r²SCAN+rVV10//rev-vdW-DF2 run on CH3CH2I* dissociation to CH2CH2I* + H* on C6H6/Mo(110) with 1.7 C6H6 species/nm², A = 1.75 nm² (remark: the same calculation in rev-vdW-DF2 missed its lab check on clean surfaces' barriers; the clean surface's value is doubtful; the saddle is mainly another motion than the bond's breaking; a reactant or product has no intact minimum; the clean surface's cell may differ in width; further bonds break past the saddle; the top lies below the separated reactants or products) finished: change in transition-state energy from the clean surface, with both energies relative to the gas = 0.09 eV
DFT-PBEsol run on lone Ag ad-atom on Hf(0001) finished: closest Hf separation at the energetically most favourable adsorption site = 2.81 Å, vertical distance above the outermost atom of the clean surface, at the minimum-energy site = 2.10 Å, absolute Hirshfeld spin moment of the adatom at its most stable site = 0.00 μB, ΔE_hcp-fcc = 0.057 eV
DFT-HSE06 run on A-La2O3, vanadium on the La site, charge +1, spin 1/2, about Cs symmetry, nucleus: La with 7 O at 2.32 to 2.73 Å, 3.39 Å from the atom with the most spin finished: net spin within the atom's Voronoi cell = 0.003 electrons, atomic s spin population ρ_s (PAW sphere) = 0.001 electrons, PAW-sphere p spin population of the atom = 0.001 electrons, N_d↑ − N_d↓ in the atom's PAW sphere = 0.001 electrons, f-electron spin density integrated over the atomic PAW sphere = 0.001 electrons
HSE06//r²SCAN+rVV10 run on originally adsorbate-free amorphous Al2O3 following an uptake of 7.2 HCl per nm², cell area 1.11 nm² (remark: a rebuilt layer, which a real surface needn't reach; one patch of a glass that a learned potential made) finished: E_vac(modified) − E_vac(unmodified), each relative to the potential deep in the slab = 1.05 eV
HSE06 on r²SCAN geometries run on non-crystalline In-Zn oxide of metal composition In:Zn = 1:3, O atom (bonded to 1 In and 3 Zn; to 1 In and 4 Zn without the defect; 2.58 Å from the defect) at an O vacancy (charge 0; the missing O was bonded to 2 In and 1 Zn; nearest metals Zn at 1.2 Å, In at 1.9 Å, In at 2.1 Å, Zn at 3.2 Å and Zn at 3.4 Å) (remark: such values missed their lab check; a learned potential made the glass) finished: ¹⁷O C_Q = -1.93 MHz
DFT-r2SCAN run on wurtzite GaN, complex of Si on the Ga site and Al on the Ga site, charge +1, Cs symmetry, atom: the defect's Si, with 4 N as neighbours (remark: further local modes may be missing) finished: on-site force constant along the stiffest axis (all other atoms fixed) = 30.2 eV/Å², self-force constant along the middle principal axis with the rest of the lattice frozen = 29.8 eV/Å², smallest eigenvalue of the on-site force-constant matrix with all other atoms held fixed = 28.4 eV/Å²
DD-PBE0 on HSE06 geometries run on monoclinic HfO2 (P21/c), Nb on Hf's site next to Sc on Hf's site, charge +1, spin 1/2, about C1 symmetry, nucleus: Hf with 7 O at 2.03 to 2.23 Å, 2.15 Å from the atom with the most spin finished: net spin within the atom's Voronoi cell = -0.012 electrons
rev-vdW-DF2 run on the reaction CH3CH2CH2* → CH3CHCH2* + H* on Si-terminated Mo5Si3(110) finished: length of the breaking C-H bond in the transition state = 1.56 Å, abs(ν_imag) at the TS, rigid slab = 940 1/cm, net Bader charge on the adsorbate in the activated complex = -0.86 e, ZPVE correction to the forward barrier height = -0.13 eV
HSE06 on r²SCAN+rVV10 geometries run on P42/nmc tetragonal ZrO2, Sc on 12.5% of cation sites, compensating O vacancies on 3.12% of O sites, film constrained in plane to the (111) net of the polar phase, biaxially strained by -2%, own lowest-energy orientation, alloy modeled by one Zr28Sc4O62 SQS (remark: not checked against measurements) finished: calculated E_gap (counting any defect levels) = 5.60 eV
r²SCAN on HSE06 geometries run on antiferrodistortive SrTiO3, Co on the Ti site, charge +1, spin 1, about C1 symmetry, nucleus: Ti with 6 O at 1.84 to 2.11 Å, 3.96 Å from the atom with the most spin (remark: hardly checked against measurements for such a metal; a lower, rearranged state exists; some of the distortion may be the host's own; in a test radical the isotropic part was over 25% off the all-electron value) finished: ⁴⁷Ti Fermi contact term a_iso = 0.07 MHz, ⁴⁷Ti anisotropic hyperfine coupling b (A∥ = a + 2b) = 0.20 MHz
transition-state theory on r²SCAN+rVV10 run on Hf2Si2O5N2 in non-crystalline form, reaction Hf-O + NH3 → Hf-NH2 + H-O of one molecule with one Hf-O bond, at one representative 2.33 Å Hf–O bond, attacked Hf coordinated by 5 O and 2 N, leaving O by 1 Si and 2 Hf at 87° and 108° to that bond (remark: not checked against measurements; a learned potential made the glass; other bonds change too; includes the molecule's move from another atom, where it may react more easily; the attacked bond doesn't fully break; no tunnelling or back reaction) finished: log₁₀(k_0/s⁻¹) at 25 °C, with the zero-point term absorbed into the prefactor k_0 = 15.3, log₁₀(k_0/s⁻¹) at 400 °C, with the zero-point term absorbed into the prefactor k_0 = 14.1, log₁₀(k_0/s⁻¹) at 900 °C, with the zero-point term absorbed into the prefactor k_0 = 13.7
r²SCAN+rVV10 run on (100) face of β-ZrF4, ligand transfer F* + Zn(C2H5)2 → C2H5* + ZnF(C2H5), which hands C2H5 to a top Zr atom (originally bonded to 6 F), cell area 1.54 nm² (remark: not checked against measurements) finished: E_ads before reaction (negative = bound) = -0.63 eV, reaction energy from the separated reactants to the separated products = 0.80 eV
DFT-r2SCAN run on amorphous InGaZnO4 of low density (4.75 g/cm³), O atom (bonded to 2 In and 1 Ga; 3.24 Å from the defect) at an O vacancy (charge 0; the missing O was bonded to 2 In and 1 Ga; nearest metals Ga at 1.4 Å, In at 2.0 Å, In at 2.0 Å, Ga at 3.1 Å and Zn at 3.1 Å) (remark: not checked against measurements; a learned potential made the glass; with the core hole its sign may differ) finished: O 1s binding energy shift in the initial-state approximation, relative to the O mean in the pristine film = -0.32 eV, initial-state O 1s core-level binding energy shift relative to the same atom in the defect-free structure = -0.01 eV
DFT-PBEsol run on HfO2 (polar orthorhombic Pca2₁) doped with In on 6.25% of the cation sublattice and charge-balanced by vacancies on 1.56% of O sites, film orientation (001), biaxial strain -2%, one Hf30In2O63 SQS, switching path: uniform, via tetragonal (remark: the same calculation in r2SCAN+rVV10 missed its lab check; real films switch at far lower fields) finished: forward intrinsic coercive field (maximum-slope estimate from the switching path) = 15.1 MV/cm, theoretical intrinsic coercivity from the steepest slope of the polarization-reversal path, backward = 16.7 MV/cm
optB88-vdW//rev-vdW-DF2 run on reaction iPr-dad* → CH3CH(CH2)NCHCHNCH(CH3)CH3* + H* on Al-terminated NiAl(100), iPr-dad: 1,4-diisopropyl-1,4-diazabutadiene (remark: the same calculation in rev-vdW-DF2 missed its lab check) finished: E_a from the adsorbed reactant = 1.41 eV, E_TS − E(gas-phase reactant) = -2.93 eV
detailed balance with unit sticking on r²SCAN+rVV10//rev-vdW-DF2 run on Ir(cod)Cp adsorbed on Ir(100), cod: 1,5-cyclooctadiene (remark: the same calculation in rev-vdW-DF2 missed its lab check on binding energies) finished: common logarithm of the desorption rate coefficient k_des in s⁻¹ at 200 °C = -5.7, common logarithm of the desorption rate coefficient k_des in s⁻¹ at 300 °C = -1.7, common logarithm of the desorption rate coefficient k_des in s⁻¹ at 400 °C = 1.1
r²SCAN+rVV10 run on (101)-oriented alpha-cristobalite SiO2 with 4.9 Q3 Si-OH surface sites per nm², band of the Si-O stretch of O bonded to Hf and Si (mixed with the Hf-O stretch of O bonded to Hf and Si; one mode per cell) at the reacting site before the step O-Hf(C5H5)(NMe2)2* → O-HfH(C5H5)(NMe2)* + MeN=CH2 (earlier: HfCp(NMe2)3 binds at O-H and loses NMe2 as HNMe2), simulation cell of 1.6 nm² finished: mean internuclear distance r of the bonds taking part in the stretch = 1.598 Å, Cartesian harmonic force constant k coupling the two atoms along their bond = 27.9 eV/Å², share of the assigned vibration in the band = 74 %
RPBE ΔSCF on r²SCAN+rVV10 geometries run on clean Ru(0001) surface, C atom (bonded to 3 H and C) of intact adsorbed Si(nPr)(OMe)3, coverage 0.63 × 10¹⁴ cm⁻² (remark: not checked against measurements) finished: core-level C 1s binding-energy shift (relative to C bonded to 3 H and C in gaseous Si(nPr)(OMe)3, after adding the adsorbate-free surface's work function) = -0.99 eV
HSE06 on r²SCAN geometries run on amorphous oxide with a metal composition of In:Ga:Zn = 2:1:2, Zn atom (bonded to 3 O and 1 H; to 4 O without the defect; 1.69 Å from the defect) at an O vacancy holding one H (charge -1; as H on metal; the missing O was bonded to 2 In and 2 Zn; nearest metals In at 2.0 Å, Zn at 2.0 Å, In at 2.1 Å, Zn at 2.3 Å and Ga at 3.4 Å) (remark: such values missed their lab check; a learned potential made the glass; it may ionize in a larger cell; metals trap two of the electrons, and in HSE06 such forms are almost never as stable as charge +1) finished: ⁶⁷Zn quadrupolar coupling constant C_Q = 32.3 MHz
LAK on r²SCAN geometries run on non-crystalline Ga-Zn oxide of metal composition Ga:Zn = 1:2, O atom (bonded to 1 Ga and 3 Zn; 2.70 Å from the defect) at interstitial H (charge -1; as a hydroxyl; nearest metals Zn at 2.4 Å, Zn at 2.6 Å, Zn at 2.6 Å, Zn at 2.6 Å and Zn at 2.7 Å) (remark: such values missed their lab check; a learned potential made the glass; metals trap two of the electrons, and in HSE06 such forms are almost never as stable as charge +1; includes a lasting rearrangement of the glass) finished: ¹⁷O C_Q = -2.02 MHz
rev-vdW-DF2 run on SiCl4* on NbSi2(10-12) (Si-terminated) with 16.3 F per nm² pre-adsorbed, A = 1.53 nm² (remark: the surface itself rearranges; the layer rearranges into a lower form than its reference; the layer has a lower arrangement that the search missed; may include a further rebuilding of the surface) finished: r_max(Cl–Si), adsorbate-internal bonds = 2.04 Å
LC-ωPBE-D3(BJ)/SMD//B3LYP-D4 with no outer waters run on aqueous conversion of [Co(H3SiO4)(OH)(H2O)4]⁺ (octahedral, singlet, ligand bound by 1 O, protonated at O ×3) to [Co(H3SiO4)(OH)(H2O)3]⁺ (trigonal bipyramidal, quintet, ligand bound by 1 O, protonated at O ×3), balanced by liquid water; ligand, in any protonation state: silicate (remark: not checked against measurements) finished: Gibbs energy change under standard-state conditions at 25 °C = 1.2 kJ mol⁻¹
DFT-r2SCAN run on amorphous oxide with a metal composition of In:Ga:Zn = 2:1:3, Zn atom (bonded to 4 O and 1 H; to 4 O without the defect; 1.89 Å from the defect) at an O vacancy holding one H (charge +1; as H on metal; the missing O was bonded to 1 Ga and 2 Zn; nearest metals Ga at 1.8 Å, Zn at 1.9 Å, Zn at 2.1 Å, Zn at 2.9 Å and Ga at 3.3 Å) (remark: not checked against measurements; a learned potential made the glass; without the cell's charged background, about 0.2 eV higher per unit of positive charge; with the core hole its sign may differ) finished: Zn 1s binding energy shift in the initial-state approximation, relative to the Zn mean in the pristine film = 0.11 eV, initial-state Zn 1s core-level binding energy shift relative to the same atom in the defect-free structure = 0.48 eV
rev-vdW-DF2 run on β-phase Si3N4 (0001) surface with areal densities of 6.0 NH2/nm² and 6.0 NH/nm², band of the antisymmetric Si-N stretch of NH2 bonded to two Si (mixed with the bend of NH bonded to two Si; 2 modes per cell) at the reacting site after the step N-MoF5* + NH3 → N-MoF4(NH2)* + HF (earlier: MoF6 binds at N-H and loses F as HF; one surface proton had also moved), simulation cell of 1.5 nm² (remark: not checked against measurements; the product may have lower forms; less sure, as it couples to atoms that were held) finished: per-cell infrared absorption intensity for light polarized normal to the surface = 5.2 km/mol
harmonic transition-state theory on RPBE//rev-vdW-DF2 run on elementary step SiH4* → SiH3* + H* on NiSi2(111) (Si termination) with CO pre-adsorbed at 7.8 per nm², A = 1.15 nm² (remark: the surface itself rearranges; the layer rearranges into a lower form than its reference; an adsorbed state may be short-lived; the layer has a lower arrangement that the search missed; counts from the reactant's rearranged layer; the top may be too high, as its layer is in a higher form than the reactant's; the layer is metastable; only an estimate, as no saddle converged; the reactant is unbound in this method, so this means little) finished: log10 k_fwd (s⁻¹) at 200 °C = 3.8, log10 k_fwd (s⁻¹) at 300 °C = 5.2, log10 k_fwd (s⁻¹) at 400 °C = 6.2
ωB97M-V/SMD//B3LYP-D4 run on B–O bond scission via acidic hydrolysis with H3O⁺(aq) in the B(OH)2–OSi(OH)3 cluster model of borosilicate glass, associative pathway, 4 additional explicit waters, etchant concentration 1 mol/L (remark: this method missed its lab check; probably too high, as the hydronium must stay beside the bond) finished: Gibbs free energy barrier at 25 °C (largest rise from the reactants or any preceding minimum) = 63.4 kJ mol⁻¹, log10 of the pseudo-first-order Eyring rate constant per bond in s⁻¹ at 25 °C and 1 mol/L etchant = 1.7, Eyring log(k_2/M⁻¹ s⁻¹) per bond at 25 °C and infinite dilution = 1.7
DFT-HSE06 run on monoclinic ZrO2 (P21/c), Ge on Zr's site next to Mg on Zr's site, charge -1, spin 1/2, about C1 symmetry, nucleus: Mg with 6 O at 2.07 to 2.32 Å, part of the defect, 2.91 Å from the atom with the most spin (remark: this charge is never the stable one; the isotropic part lacks core polarization) finished: smallest-magnitude principal value of the ²⁵Mg hyperfine tensor = -0.11 MHz, intermediate-magnitude principal value of the ²⁵Mg hyperfine tensor = 0.38 MHz, largest-magnitude principal value of the ²⁵Mg hyperfine tensor = 0.39 MHz
RPBE//rev-vdW-DF2 run on elementary step CH3CH2I* + * → C2H5* + I* on Cu(111) (remark: a structure isn't fully relaxed) finished: E_TS − E(gas-phase reactant) = 0.65 eV
DFT-r2SCAN run on initially bare Si(111), with adatoms and rest atoms (2×2), then modified (added H: 2.6 per nm²), recoil ejection of SiH from the surface, kick along the outward normal to the group SiH as a whole, which has 3 Si-Si bonds to the surface and whose Si lies 2.86 Å below the highest atom, 1.54 nm² cell at 0 K (remark: Bader's method divides the host's own bonds unreliably) finished: pre-recoil Bader charge Q_B of the Si that receives the kick = 0.62 e, mean Bader charge on the bonded Si neighbors before the kick = 0.05 e
transition-state theory on r²SCAN+rVV10 run on amorphous In2O3, reaction In-O + NH3 → In-NH2 + H-O of one molecule with one In-O bond, at one 2.1 Å bond picked for a low transition state, with the attacked In bonded to 5 O, and the leaving O to 4 In at angles of 109°, 122° and 123° to the bond (remark: not checked against measurements; a learned potential made the glass; other bonds change too; may be several orders of magnitude too high; the search is unsure in glasses with a metal; includes the molecule's move from another atom, where it may react more easily; leaves out any barrier to the bond's final parting; no tunnelling or back reaction) finished: log10 of the reaction rate constant k in s⁻¹ at 25 °C, starting from the molecular precursor state beside the bond = 11.9
DFT-r2SCAN run on La-doped InGaZnO4 (R3m, 11.1% of Zn sites substituted, 1.4×10²¹ cm⁻³), ordered uncharged dopants in a crystal with separate gallium and zinc layers, r2SCAN-optimized lattice of the undoped material, spin-orbit effects ignored (remark: not checked against measurements) finished: free electrons per dopant = 1
harmonic transition-state theory on RPBE//rev-vdW-DF2 run on C2H2(ads) → 2 CH(ads) on Mo3Si(110) (Si-terminated) with a preadsorbed N coverage of 11.8 nm⁻², A = 1.35 nm² (remark: the layer has a lower arrangement that the search missed; the surface itself rearranges; the layer rearranges into a lower form than its reference; may include a further rebuilding of the surface; any barrier to entering the layer is left out) finished: log10 of the reactive sticking probability at 300 °C, assuming no blocking by the layer = -0.7